Simulation summary

compound & system & functional & remark & result \\
\hline
single gas-phase pair of neutral Ti and Se atoms & lowest electronic state found, relative to the separate atoms & scalar-relativistic LDA & not checked against measurements & interaction energy (1.2 Å apart) 43.16 eV; interaction energy (1.3 Å apart) 26.95 eV; interaction energy (1.4 Å apart) 15.67 eV; interaction energy (1.5 Å apart) 7.758 eV; interaction energy (1.6 Å apart) 2.530 eV; interaction energy (1.8 Å apart) -3.223 eV \\
single gas-phase pair of neutral Ba and W atoms & lowest electronic state found, relative to the separate atoms & scalar-relativistic CCSD(T) & not checked against measurements; lacks spin-orbit coupling, which matters here; less sure, as one determinant describes the pair poorly & interaction energy (2 Å apart) 2.951 eV; interaction energy (2.2 Å apart) 0.688 eV; interaction energy (2.4 Å apart) -0.285 eV; interaction energy (2.6 Å apart) -0.606 eV \\
single gas-phase pair of neutral Tc and Sb atoms & lowest electronic state found, relative to the separate atoms & scalar-relativistic LDA & not checked against measurements & interaction energy (0.35 Å apart) 8506.5 eV; interaction energy (0.4 Å apart) 5840.6 eV; interaction energy (0.45 Å apart) 4196.3 eV; interaction energy (0.5 Å apart) 3117.1 eV; interaction energy (0.6 Å apart) 1785.0 eV; interaction energy (0.7 Å apart) 1024.1 eV \\
single gas-phase pair of neutral Os and Pb atoms & lowest electronic state found, relative to the separate atoms & scalar-relativistic MP2 & not checked against measurements; lacks spin-orbit coupling, which matters here & interaction energy (2 Å apart) 1.466 eV; interaction energy (2.2 Å apart) -1.525 eV \\
single gas-phase pair of neutral In and Xe atoms & lowest electronic state found, relative to the separate atoms & scalar-relativistic Hartree-Fock & not checked against measurements & interaction energy (0.35 Å apart) 9614.4 eV; interaction energy (0.4 Å apart) 6731.3 eV; interaction energy (0.45 Å apart) 4886.8 eV; interaction energy (0.5 Å apart) 3625.2 eV; interaction energy (0.6 Å apart) 2056.0 eV; interaction energy (0.7 Å apart) 1214.7 eV \\
single gas-phase pair of neutral Mn and Cu atoms & lowest electronic state found, relative to the separate atoms & scalar-relativistic MP2 & not checked against measurements & interaction energy (0.25 Å apart) 7807.7 eV; interaction energy (0.35 Å apart) 3445.7 eV; interaction energy (0.4 Å apart) 2436.0 eV; interaction energy (0.45 Å apart) 1675.8 eV; interaction energy (0.6 Å apart) 608.2 eV; interaction energy (0.7 Å apart) 341.1 eV \\
single gas-phase pair of neutral Kr and Tc atoms & lowest electronic state found, relative to the separate atoms & scalar-relativistic r²SCAN & not checked against measurements & interaction energy (0.7 Å apart) 751.9 eV; interaction energy (0.8 Å apart) 471.5 eV; interaction energy (0.9 Å apart) 301.1 eV \\
single gas-phase pair of neutral Cu and Os atoms & lowest electronic state found, relative to the separate atoms & scalar-relativistic Hartree-Fock & not checked against measurements; lacks spin-orbit coupling, which matters here & interaction energy (1 Å apart) 154.1 eV; interaction energy (1.1 Å apart) 96.22 eV; interaction energy (1.2 Å apart) 61.36 eV; interaction energy (1.3 Å apart) 40.10 eV; interaction energy (1.4 Å apart) 27.05 eV; interaction energy (1.5 Å apart) 17.76 eV \\
an isolated pair of neutral I and Xe atoms & lowest electronic state found, relative to the separate atoms & scalar-relativistic PBE0 & not checked against measurements & interaction energy (2.4 Å apart) 2.874 eV; interaction energy (2.6 Å apart) 1.318 eV; interaction energy (2.8 Å apart) 0.547 eV; interaction energy (3 Å apart) 0.186 eV; interaction energy (3.25 Å apart) 0.012 eV; interaction energy (3.5 Å apart) -0.033 eV \\
single gas-phase pair of neutral Br and Hg atoms & lowest electronic state found, relative to the separate atoms & scalar-relativistic Hartree-Fock & not checked against measurements & interaction energy (1.4 Å apart) 42.21 eV; interaction energy (1.5 Å apart) 27.72 eV; interaction energy (1.6 Å apart) 18.04 eV; interaction energy (1.8 Å apart) 7.169 eV; interaction energy (2 Å apart) 2.319 eV; interaction energy (2.2 Å apart) 0.289 eV \\
single gas-phase pair of neutral He and Os atoms & lowest electronic state found, relative to the separate atoms & scalar-relativistic PBE0 & not checked against measurements & interaction energy (0.35 Å apart) 687.7 eV; interaction energy (0.4 Å apart) 485.4 eV; interaction energy (0.45 Å apart) 348.9 eV; interaction energy (0.5 Å apart) 254.6 eV \\
single gas-phase pair of neutral Nb and Tl atoms & lowest electronic state found, relative to the separate atoms & scalar-relativistic ωB97M-V & not checked against measurements; lacks spin-orbit coupling, which matters here & interaction energy (1.8 Å apart) 11.11 eV; interaction energy (2 Å apart) 4.437 eV; interaction energy (2.2 Å apart) 0.994 eV; interaction energy (2.4 Å apart) -0.557 eV; interaction energy (2.6 Å apart) -1.136 eV \\
single gas-phase pair of neutral Be and Mn atoms & lowest electronic state found, relative to the separate atoms & scalar-relativistic Hartree-Fock & not checked against measurements & interaction energy (0.8 Å apart) 53.05 eV; interaction energy (0.9 Å apart) 33.83 eV; interaction energy (1 Å apart) 22.67 eV; interaction energy (1.1 Å apart) 16.10 eV; interaction energy (1.2 Å apart) 11.99 eV; interaction energy (1.3 Å apart) 9.196 eV \\
single gas-phase pair of neutral Si and Ir atoms & lowest electronic state found, relative to the separate atoms & scalar-relativistic CCSD(T) & not checked against measurements; lacks spin-orbit coupling, which matters here & interaction energy (1.5 Å apart) 6.613 eV; interaction energy (1.6 Å apart) 1.819 eV; interaction energy (1.8 Å apart) -3.228 eV; interaction energy (2 Å apart) -4.781 eV \\
single gas-phase pair of neutral Si and Re atoms & lowest electronic state found, relative to the separate atoms & scalar-relativistic ωB97M-V & not checked against measurements & interaction energy (0.25 Å apart) 9799.9 eV; interaction energy (0.3 Å apart) 6239.9 eV; interaction energy (0.35 Å apart) 4180.2 eV; interaction energy (0.4 Å apart) 2908.8 eV; interaction energy (0.45 Å apart) 2069.0 eV; interaction energy (0.5 Å apart) 1491.3 eV \\
an isolated pair of neutral P and Rb atoms & lowest electronic state found, relative to the separate atoms & scalar-relativistic CCSD(T) & not checked against measurements & interaction energy (1.1 Å apart) 80.33 eV; interaction energy (1.2 Å apart) 53.63 eV; interaction energy (1.3 Å apart) 35.73 eV; interaction energy (1.4 Å apart) 23.89 eV; interaction energy (1.5 Å apart) 16.09 eV; interaction energy (1.6 Å apart) 10.95 eV \\